zinc-blende gallium(III) phosphide (space group F-43m), Mg_Ga–Zn_Ga center, charge -1, spin 1/2, about Cs symmetry, nucleus: P with 4 Ga at 2.36 to 2.37 Å, 7.54 Å from the atom with the most spin; PBEsol on HSE06 geometries (remark: probably depends on the cell's size; the isotropic part lacks core polarization; in a test radical the isotropic part was over 25% off the all-electron value); isotropic component of the phosphorus-31 hyperfine tensor: 12.3 MHz; ³¹P anisotropic hyperfine coupling constant b (A∥ = a + 2b): 11.5 MHz